Simulation summary

## Y10PN (P2/m)
PET-OMat-S (machine-learned potential) results
remark: without LO-TO splitting
highest optical phonon frequency at Γ: 372 1/cm

## BaSr2SnN (P4/mmm)
PBEsol results
product of resistivity and electron mean free path in the ab plane: 22.94 10⁻¹⁶ Ω m²
ρλ product along [001]: 13.12 10⁻¹⁶ Ω m²
ν (Hill average): 0.243
aggregate compressional wave velocity VP: 3.825 km s⁻¹
vt (polycrystal): 2.229 km s⁻¹
Debye temperature from elastic constants: 239.5 K

## TlInCl2F4 (C2/m)
HSE06 results
calculated minimum direct band gap: 2.629 eV

## Ti2Al (P-62m)
r2SCAN results
atomic volume: 16.7 Å³ per atom

## ScVO4 (I4_1/amd), on the lattice of DyVO4
PBEsol results
minimum optical phonon frequency ω_min at the Γ point (imaginary modes negative): 50.94 1/cm

## ordered Mg0.75Zn0.25Se (I-42m)
r2SCAN results
remark: without LO-TO splitting
highest optical phonon frequency at Γ: 309 1/cm

## CsKScInCl6 (R3)
MACE-MPA-0 (machine-learned potential) results
atomic volume: 33.5 Å³ per atom

## Ba3SrAu2O4Br2 (Cm), on the lattice of Ba3SrAu2O4I2
PBEsol results
εs: 10.4

## Ga3AlP2As2 (R3m), +1% biaxial strain in the (11-20) plane
LDA results
strain energy: 2.267 meV/atom
direction-averaged in-plane stress σip (positive for tension): 1.715 GPa

## TiSiO4 (Cmmm)
N12 results
calculated minimum direct band gap: 1.081 eV

## Ba2Y2Ag2S2Te3Se (Cm)
PBEsol results
atomic volume: 27.2 Å³ per atom

## KRbLi2Cd2O4 (Cm)
r2SCAN results
mean high-frequency relative permittivity: 3.695
long-wavelength refractive index n∞ averaged over polarisation directions: 1.922